Ti3NiIr2In2Ga [Amm2] by r2SCAN → Bader partial charge averaged over Ti sites 1.46 e, Bader partial charge averaged over Ni sites -0.82 e, Bader partial charge averaged over Ir sites -1.82 e, Bader partial charge averaged over In sites 0.02 e, Bader partial charge averaged over Ga sites 0.03 e
rhodium diselenide [Pnnm] by r2SCAN → Bader partial charge averaged over Rh sites 0.25 e, Bader partial charge averaged over Se sites -0.13 e